First-principles data

Q: What does HSE06 give for a neutral v_Pt center (next to 2 Mo and 10 Pt) in MoPt5 in P-62m, No. 189 (36-atom supercell)?
A: The electronic density of states near the Fermi level (within about 0.4 eV) is 0.730 states/eV per atom.